First-principles data

We ran r²SCAN on an O atom (bonded to 2 In and 1 Ga; to 3 In and 1 Ga without the defect; 3.65 Å from the defect) at interstitial H (charge -1; as H on metal; nearest metals Ga at 1.8 Å, In at 1.9 Å, Ga at 2.7 Å, Zn at 3.0 Å and In at 3.1 Å) in am-InGaZnO4 (remark: such values missed their lab check; a learned potential made the glass; usually not the lowest form at this charge) and found that its nuclear quadrupole coupling constant C_Q of ¹⁷O is 4.89 MHz and its η (EFG) is 0.79.